Calculated properties

1. dimerized Si(100)-(2×1) with one terminal Si-H bond per dimer atom, etch step F2(g) → F (on the site's neighbour Si) + F (on the site's neighbour Si), with the surface's Si-Si and As-Si parted (the first reaction of F2 near the Si-Si back bond of (*Si)2(*SiH)SiH; doped with As; As in place of a subsurface Si, two bonds from the site), 1.18 nm² supercell: r²SCAN+rVV10 (remark: a state is metallic, and so sensitive to the k-mesh; its k-points omit Γ, so the gap may be too wide) calculated initial thin-slab band gap including surface states 0.00 eV
2. H3O⁺-mediated Si–N hydrolysis in the SiN_x cluster model Si(NH2)3-NH2 in aqueous acid, no further explicit waters, etchant at 1 mol/L, associative path: LC-ωPBE-D3(BJ)/SMD//B3LYP-D4 (remark: this method missed its lab check; with so few waters the separated reactants lie too high, so the etchant seems too reactive) Gibbs free energy of association of the separated reactants into the reactant complex at 25 °C -103.7 kJ/mol, Gibbs free energy of the first transition state (Si-O bond formation and H transfer) relative to the separated reactants at 25 °C -44.0 kJ/mol, free energy of the adduct intermediate relative to the isolated reactants at 25 °C -168.4 kJ/mol, relative free energy of TS2 at 25 °C (Si-N cleavage, separated reactants taken as zero) -127.0 kJ/mol, Gibbs free energy of the product complex relative to the separated reactants at 25 °C -153.6 kJ/mol
3. gas-phase protolysis Ta((CH3)3CN)(N(CH3)2)3 + H2O2 → Ta((CH3)3CN)(N(CH3)2)2(OOH) + HN(CH3)2: r²SCAN-D4//ωB97X-D3(BJ) (remark: the same calculation in ωB97M-V missed its lab check on activation energies; part of the path wasn't followed, so the barrier may be higher) H(TS) − H(separated reactants) at 298 K on the singlet (S = 0) surface -48.6 kJ/mol
4. zinc-blende GaP (F-43m), vacancy of P, net spin 1 μB at charge 0 and 0 μB at charge -1: r²SCAN (remark: one charge is never the lowest (negative U)) mass-weighted displacement ΔQ between charge states 0 and -1 8.45 amu^½ Å, ΔR_max between charge states 0 and -1 0.75 Å
5. reaction Ni(iPr-dad)2* → Ni(iPr-dad)* + iPr-dad* on Ni/Si-terminated NiSi(111) precovered with 0.6 iPr-dad per nm², 1.54 nm² cell, iPr-dad: 1,4-diisopropyl-1,4-diazabutadiene: RPBE//rev-vdW-DF2 (remark: the layer rearranges into a higher form than its reference, and a lower one may exist; any barrier to entering the layer is left out; DFT didn't follow the whole path) transition-state level on the energy profile, with the gas-phase reactant as zero 2.77 eV
6. amorphous In-Ga oxide (In:Ga = 1:1), O atom (bonded to 1 In and 2 Ga; 3.04 Å from the defect) at an O vacancy (charge 0; the missing O was bonded to 2 In and 2 Ga; nearest metals In at 2.0 Å, Ga at 2.0 Å, Ga at 2.4 Å, In at 2.9 Å and In at 3.4 Å): r²SCAN (remark: such values missed their lab check; a learned potential made the glass) nuclear quadrupole coupling constant C_Q of ¹⁷O 4.99 MHz, EFG asymmetry parameter η 0.24
7. the gas-phase insertion GeCl4 + GeH2 → GeH2ClGeCl3: ωB97X-D3(BJ) internuclear distance R(Ge-Cl) of the ruptured bond in the reaction product 3.60 Å, Mayer bond order of the broken Ge-Cl bond in the product 0.03, Ge-Ge distance (new bond in the product) 2.40 Å, Ge-Ge Mayer bond order (new bond in the product) 0.82, new Ge–Cl bond length in the product 2.14 Å, Mayer bond index for the Ge-Cl bond formed in the product 1.04
8. amorphous phase of In-Ga-Zn-O with 3:2:1 cation stoichiometry, O atom (bonded to 2 In, 1 Ga and 1 Zn; 3.93 Å from the defect) at interstitial H (charge -1; as a hydroxyl; nearest metals Ga at 2.4 Å, Ga at 2.5 Å, In at 2.6 Å, In at 2.9 Å and Ga at 3.3 Å): r²SCAN (remark: not checked against measurements; a learned potential made the glass; metals trap two of the electrons, and in HSE06 such forms are almost never as stable as charge +1; without the cell's charged background, about 0.2 eV higher per unit of positive charge; with the core hole its sign may differ) O 1s XPS binding energy shift (initial-state approximation) referenced to the mean of all O sites in the defect-free film 0.16 eV, initial-state contribution to the O 1s binding energy shift, referenced to the same atom with no defect present 0.19 eV
9. one argon atom introduced into the amorphous Ti35Al15N50 structure, results from individual cells averaged: r²SCAN on a learned potential's geometries (remark: an unconverged hop may be higher; a learned potential made the glass) average site-to-site jump length along the minimum-barrier percolating pathway 1.4 Å
10. glassy CaMgSi2O6, reaction Ca-O + HF → Ca-F + H-O of one molecule with one Ca-O bond, typical Ca–O bond of 2.26 Å, with 6 O around the attacked Ca and 1 Si plus 3 Ca on the leaving O, at angles of 90°, 117° and 127° to the bond, after reaction: r²SCAN+rVV10 (remark: a learned potential made the glass; other bonds change too; the molecule falls apart with no barrier; the attacked bond doesn't fully break) net atomic charge on the attacked Ca (Bader) 1.64 e, q_Bader(leaving O) -1.52 e, Bader charge on the F atom of the molecule -0.83 e, transferred-H Bader charge 0.68 e
11. amorphous phase of In-Ga-Zn-O with 1:4:1 cation stoichiometry, Ga atom (bonded to 4 O; 3.45 Å from the defect) at an O vacancy holding one H (charge -1; as H on metal; the missing O was bonded to 1 In, 1 Ga and 2 Zn; nearest metals Zn at 1.9 Å, Zn at 2.0 Å, Ga at 2.2 Å, In at 2.2 Å and Ga at 3.4 Å): r²SCAN (remark: not checked against measurements; a learned potential made the glass; metals trap two of the electrons, and in HSE06 such forms are almost never as stable as charge +1; includes a lasting rearrangement of the glass; without the cell's charged background, about 0.2 eV higher per unit of positive charge; with the core hole its sign may differ) Ga 1s XPS binding energy shift (initial-state approximation) referenced to the mean of all Ga sites in the defect-free film 0.12 eV, initial-state contribution to the Ga 1s binding energy shift, referenced to the same atom with no defect present 0.16 eV
12. α-cristobalite SiO2(101) surface with 4.9 single silanol groups per nm², band of the Si-O stretch of O bonded to Al and Si (mixed with the bend of OH bonded to Al and Si; one mode per cell) at the reacting site after the step O-SiMe3* + AlMe2(OiPr) → O-AlMe(OiPr)* + SiMe4 (earlier: SiMe3(NMe2) binds at O-H and loses NMe2 as HNMe2), 1.6 nm² supercell: PBEsol (remark: the product may have lower forms) average length of the stretching bonds 1.595 Å
13. cubic BP (boron monophosphide) (F-43m), under uniaxial tension along [100], all other stress components relaxed: HSE06 on r²SCAN geometries (remark: the same calculation in r2SCAN missed its lab check; in r2SCAN an instability sets in before the peak) theoretical tensile strength (estimated at the strain of the r2SCAN stress peak) 80.3 GPa
14. amorphous phase of In-Ga-Zn-O with 5:1:6 cation stoichiometry, O atom (bonded to 3 In and 1 Zn; 3.95 Å from the defect) at an O vacancy holding two H (charge +2; as one H on metal and a hydroxyl; the missing O was bonded to 4 Zn; nearest metals Zn at 1.9 Å, Zn at 1.9 Å, Zn at 2.0 Å, Zn at 2.0 Å and Ga at 3.6 Å): r²SCAN (remark: not checked against measurements; a learned potential made the glass; without the cell's charged background, about 0.2 eV higher per unit of positive charge; with the core hole its sign may differ) O 1s XPS binding energy shift (initial-state approximation) referenced to the mean of all O sites in the defect-free film -0.32 eV, initial-state contribution to the O 1s binding energy shift, referenced to the same atom with no defect present 0.05 eV
15. α-Al2O3 (R-3c), Zn on Al's site next to a vacancy of Al, in its lowest form at each charge: r²SCAN (remark: the spin is unsure; the supercell may bias an open shell's anisotropy; not checked against measurements) dΔE_f/dε for (001) in-plane biaxial strain (positive in tension), q = -1, εF = 0 at the VBM -263 meV/%, minimum ∂E_form/∂ε over orientations, uniaxial tension along [100] with lateral relaxation, charge state -1, Fermi level at Ev -108 meV/%, max ∂E_form/∂ε for [100] uniaxial stress, tension positive, maximum taken over orientations, charge state q = -1, εF = VBM -83 meV/%
16. clean Cu2O(111) surface, C atom (bonded to H and 2 C, and to Cu of the surface) of intact adsorbed hexafluoroacetylacetone (enol), areal coverage of 0.81 per square nanometer: r²SCAN ΔSCF on r²SCAN+rVV10 geometries (remark: not checked against measurements; another termination may be more stable; the surface is metastable, as it has a lower form; includes a rearrangement of the slab; at best metastable, as a reacted form is lower) ΔEB(C 1s) relative to C bound to H and 2 C in gaseous H(hfac) -2.18 eV, initial-state part of the C 1s shift (relative to C bonded to H and 2 C in gaseous Hhfac) -0.26 eV, final-state (screening) part of the C 1s shift (relative to C bonded to H and 2 C in gaseous Hhfac) -1.92 eV
17. amorphous Ga-Zn oxide (Ga:Zn = 1:2), O atom (bonded to 1 Ga and 3 Zn at 1.87 to 2.11 Å), defect-free, quenched sample 6: r²SCAN with semicore states (remark: such values missed their lab check; a learned potential made the glass) nuclear quadrupole coupling constant C_Q of ¹⁷O 2.82 MHz
18. wurtzite zinc monoxide, defect pair of a S-for-O substitution and an O vacancy, q = 0, point group Cs: HSE06 at r²SCAN's lattice average distance between the defect S atom and 4 neighboring Zn atoms 2.256 Å
19. cubic ordered Ga0.875Al0.125As (F-43m), Ge-for-As substitution, ordered alloy, 16e site, CN = 4 (Ga), mean bond 2.46 Å: DD-RSH-CAM dNN(Ge–Ga) at q = 0 2.42 Å, off-centre displacement of the Ge atom at charge 0 0.03 Å
20. bilayer of H-WSTe (S-W-Te from the bottom) on H-WSTe (Te-W-S from the bottom) in AbA AcA stacking, bottom-up stacking notation, uppercase anions: optB86b-vdW (remark: not checked against measurements; sensitive to the choice of valence shells) ΔE_tot w.r.t. AbA BaB stacking 71.16 meV per unit cell, d_int (distance between the layers' facing atomic planes) 3.584 Å
21. amorphous phase of In-Ga-Zn-O with 1:1:2 cation stoichiometry, O atom (bonded to 1 Ga and 2 Zn; 2.82 Å from the defect) at an O vacancy holding one H (charge -1; as H on metal; the missing O was bonded to 1 Ga and 2 Zn; nearest metals Zn at 1.6 Å, Ga at 1.7 Å, Zn at 2.1 Å, Zn at 3.2 Å and Ga at 3.3 Å): r²SCAN (remark: such values missed their lab check; a learned potential made the glass; it may ionize in a larger cell; metals trap two of the electrons, and in HSE06 such forms are almost never as stable as charge +1) nuclear quadrupole coupling constant C_Q of ¹⁷O -2.53 MHz, EFG asymmetry parameter η 0.51
22. tetragonal CuAl2 (copper dialuminide) (I4/mcm), vanadium diffusion by exchange with a vacancy, replacing aluminum, with an aluminum-site vacancy as its partner: r²SCAN (remark: not checked against measurements; an upper bound; activation energies built on it missed their lab check) migration energy in the (110) plane 1.27 eV, upper bound on the migration barrier for three-dimensional diffusion 2.28 eV, E_saddle,max (solute hops) − E_min (solute–vacancy pair) 1.26 eV
23. surface reaction CCO* → C2* + O* over η2-CuAl(001) (Al/Cu termination, b < c < a setting): RPBE//rev-vdW-DF2 (remark: the surface itself rearranges) activation energy from the adsorbed reactant 1.17 eV
24. wurtzite AlN (P63mc), Y on Al's site next to interstitial H, charge 0, spin 1/2, about Cs symmetry, nucleus: Al with 4 N at 1.87 to 1.89 Å, 4.08 Å from the atom with the most spin: PBEsol on HSE06 geometries (remark: this charge is never the stable one) ²⁷Al nuclear quadrupole coupling constant (NQCC) -1.80 MHz, site spin magnetisation (Voronoi-cell integration) 0.007 electrons